{"compound": "the product complex of the gas-phase ligand exchange Hf(N(CH3)2)3Cp + AlCl3 → Hf(N(CH3)2)2CpCl + Al(N(CH3)2)Cl2", "system": "singlet", "method": "ωB97M-V//ωB97X-D3(BJ)", "remark": "not checked against measurements", "enthalpy at 298 K relative to the separated reactants [kJ/mol]": -254.1}
{"compound": "conversion of [FeCl2(H2O)4] to [FeCl2(OH)(H2O)2]⁻ in water by H⁺ dissociation coupled with H2O elimination", "method": "ωB97M-V/SMD//B3LYP-D4 with 12 explicit outer waters", "remark": "this method missed its lab check; the method's mean absolute error on like measurements is 1.6 log units", "pKa at 25 °C": 10.7, "standard Gibbs energy of reaction at 25 °C [kJ/mol]": 61.0}
{"compound": "polar orthorhombic (Pca21) HfO2 with Al on 3.12% of the cation sites, Y on 3.12% of the cation sites and compensating vacancies on 1.56% of the O sites", "system": "stress-free, one quasi-random Hf30AlYO63 cell", "method": "r²SCAN", "remark": "not checked against measurements", "lattice constant a [Å]": 5.257, "lattice constant b [Å]": 5.038, "lattice constant c [Å]": 5.077}
{"compound": "amorphous 2:3:1 indium-gallium-zinc oxide", "system": "Zn atom (bonded to 4 O; 3.66 Å from the defect) at an O vacancy (charge +2; the missing O was bonded to 2 In and 1 Ga; nearest metals In at 1.7 Å, Ga at 2.1 Å, In at 2.5 Å, Ga at 2.8 Å and Zn at 3.0 Å)", "method": "HSE06 on r2SCAN geometries", "remark": "such values missed their lab check; a learned potential made the glass; includes a lasting rearrangement of the glass", "quadrupole coupling C_Q of ⁶⁷Zn [MHz]": 7.7}
{"compound": "solid Ga(C7H14NOS)3 (C7H14NOS has SMILES CC(C)N(C(=O)[S-])C(C)C)", "system": "molecular crystal, SG P-1, 2 f.u./primitive cell, hypothetical packing modeled on the In analog", "method": "PBE0-D4//rev-vdW-DF2", "remark": "the same calculation in rev-vdW-DF2 missed its lab check on differences between like compounds; the molecule's bonding changes as it leaves the crystal", "static sublimation energy (no vibrations) [kJ/mol]": 150.1, "sublimation enthalpy at 298 K [kJ/mol]": 146.4, "D4 dispersion part of the static sublimation energy [kJ/mol]": 180.5}
{"compound": "clean hexagonal La2O3(0001)", "system": "band of the antisymmetric La-O stretch of O bonded to three La and Si (2 modes per cell) at the reacting site after the step SiMe3(NMe2) → SiMe3* + NMe2*, cell covering 1.2 square nanometres", "method": "r2SCAN+rVV10", "remark": "such values missed their lab check in r2SCAN+rVV10; the product may have lower forms; less sure, as it couples to atoms that were held", "harmonic wavenumber of the band's lowest mode [cm-1]": 344, "harmonic wavenumber of the band's highest mode [cm-1]": 351}
{"compound": "bare Re(0001)", "system": "ordered monolayer of the carboxylic acid C11H5F17O2 (R-COOH → RCOO* + ½ H2, R = 1H,1H,2H,2H-perfluorodecyl), 3.81 molecules per nm², 1 per cell", "method": "rev-vdW-DF2", "remark": "this kind of calculation missed its lab check", "monolayer thickness (from the uncoated surface's top atom to the molecules', not counting H) [Å]": 15.3}
{"compound": "amorphous Ga-Zn oxide (Ga:Zn = 1:5)", "system": "O atom (neighbours Zn at 1.93 Å (which has 3 O), Zn at 1.94 Å (4 O), Zn at 1.95 Å (4 O), Zn at 2.15 Å (4 O)), defect-free, quenched sample 5, 1 eV broadening, energy scale calibrated to ZnO's measured peak", "method": "LAK with a full core hole on r2SCAN geometries", "remark": "not checked against measurements; a learned potential made the glass", "peak cross-section of the O K-edge absorption (1st of 3 peaks) [Mb]": 0.88, "peak cross-section of the O K-edge absorption (2nd of 3 peaks) [Mb]": 0.83, "peak cross-section of the O K-edge absorption (3rd of 3 peaks) [Mb]": 0.62}